Simulation summary

CdAl3 [P-6m2] was studied in DFT-r2SCAN, where its theoretical VBM–CBM gap equals 0.0 eV.
Within PBE0@PBE, LaBiAl2O6 [P4/mmm] is found to have a theoretical VBM–CBM gap of 5.0 eV.
ZrZnI6 [#146] (strained +3% in shear between [11-20] and [1-100]) was studied in HSE06@PBE, where its theoretical VBM–CBM gap equals 2.4 eV.
Within DFT (LDA), BaSrHfZrO6 [Pmmm] is found to have a theoretical VBM–CBM gap of 3.3 eV.